Simulation summary

With HSE06 hybrid DFT, we obtain for the (100) surface of TaWO4 (Pmn21) (4.1 Å film) a work function of 2.66 eV.
Calculations on the (010) surface of NbCuSn (Pnma) (7.8 Å film) with optB88-vdW yield a work function of 4.09 eV.
With HSE06 hybrid DFT, we obtain for the tetragonal CeOsSi3(100) surface (I4mm, no. 107) (film 8.3 angstroms in thickness) a work function of 4.31 eV.
With r2SCAN meta-GGA, we obtain for the (10-11) surface of VNi6Ge6 (P6/mmm) (11.3 Å film) a work function of 4.86 eV.
Calculations on the trigonal PtCu2Al2(11-20) surface (P3m1, no. 156) (film 4.1 angstroms in thickness) with HSE06 hybrid DFT yield a work function of 4.40 eV.
With DFT (PBEsol), we obtain for a (110) film of HfTiCu (about 11 Å thick, with Pd for the outermost Cu) a work function of 4.13 eV.
Calculations on the (11-20) surface of V4ZnGeC2 (P-6m2) (5.9 Å film) with r2SCAN meta-GGA yield a work function of 3.95 eV.
Calculations on the orthorhombic SrMgGe3(110) surface (Cmcm, no. 63) (film 8.5 angstroms in thickness) with DFT-LDA yield a work function of 3.16 eV.
Calculations on the (11-20) surface of CaBSi (P-6m2) (10.6 Å film) with WC yield a work function of 3.37 eV.
Calculations on a freestanding sheet of Ta2S with DFT-LDA yield a work function of 4.13 eV.
With DFT (PBEsol), we obtain for the orthorhombic Zr2TiN(100) surface (Immm, no. 71) (film 8.2 angstroms in thickness) a work function of 2.91 eV.
Calculations on the hexagonal CrRh5(10-10) surface (P-62m, no. 189) (film 12.0 angstroms in thickness) with HSE06 hybrid DFT yield a work function of 4.22 eV.
Calculations on the (10-10) surface of Ti6In2N (P-3m1) (5.1 Å film) with HSE06 hybrid DFT yield a work function of 4.10 eV.
With DFT (PBEsol), we obtain for the tetragonal LaIrSbO(100) surface (P4/nmm, no. 129) (film 6.3 angstroms in thickness) a work function of 3.62 eV.
With DFT (PBEsol), we obtain for the monoclinic Ba3TcO6(010) surface (C2/m, no. 12) (film 9.0 angstroms in thickness) a work function of 3.02 eV.
Calculations on the tetragonal MgPd5Zn2(100) surface (I4/mmm, no. 139) (film 4.1 angstroms in thickness) with BEEF-vdW yield a work function of 4.63 eV.
With r2SCAN meta-GGA, we obtain for a thin film exposing the (110) face of CaY2Ru (around 10 Å in thickness, indices relative to the ordered structure's axes) a work function of 3.13 eV.
Calculations on the orthorhombic Sc2BiSbO8(100) surface (Cmmm, no. 65) (film 10.0 angstroms in thickness) with r2SCAN meta-GGA yield a work function of 7.47 eV.
With optB88-vdW, we obtain for a (001) film of YZn3 (about 10 Å thick, with Li for the outermost Zn) a work function of 2.78 eV.
With optB88-vdW, we obtain for the (010) surface of ScPtGaAl (Cmc21) (9.7 Å film) a work function of 3.70 eV.
With r2SCAN meta-GGA, we obtain for the trigonal Ta3MoGa2C2(11-20) surface (P3m1, no. 156) (film 6.2 angstroms in thickness) a work function of 3.84 eV.
With DFT (PBEsol), we obtain for the tetragonal Zr4TiIn3(100) surface (I4/mmm, no. 139) (film 8.7 angstroms in thickness) a work function of 3.88 eV.
With HISS, we obtain for the orthorhombic V2RhPt3(110) surface (Pmm2, no. 25) (film 8.7 angstroms in thickness) a work function of 5.03 eV.
Calculations on the cubic Y6Al2O(111) surface (Fm-3m, no. 225) (film 10.9 angstroms in thickness) with DFT (PBEsol) yield a work function of 3.60 eV.
Calculations on the tetragonal Hf4SnGe(101) surface (P4/mcc, no. 124) (film 8.4 angstroms in thickness) with r2SCAN meta-GGA yield a work function of 3.61 eV.
With DFT (PBEsol), we obtain for the (010) surface of CrZrTaC3 (Imm2) (4.5 Å film) a work function of 3.46 eV.
With r2SCAN+rVV10, we obtain for the cubic TiMnIrZn(110) surface (F-43m, no. 216) (film 4.2 angstroms in thickness) (remark: doubtful) a work function of 4.34 eV.
Calculations on the rhombohedral AgSnBi(11-20) surface (R-3m, no. 166) (film 6.7 angstroms in thickness) with HSE06 hybrid DFT yield a work function of 4.10 eV.
With DFT (PBEsol), we obtain for the trigonal Co2Ni7(11-20) surface (P-31m, no. 162) (film 8.5 angstroms in thickness) a work function of 4.90 eV.
Calculations on the tetragonal Co2TlSe2(101) surface (I4/mmm, no. 139) (film 3.6 angstroms in thickness) with PBEsol+SOC yield a work function of 4.49 eV.
With r2SCAN meta-GGA, we obtain for the L12 TiAl3(111) surface (film 11.4 angstroms in thickness) a work function of 4.47 eV.
With r2SCAN meta-GGA, we obtain for the (010) surface of TaMn2Co3 (Cmmm) (18.5 Å film) a work function of 4.75 eV.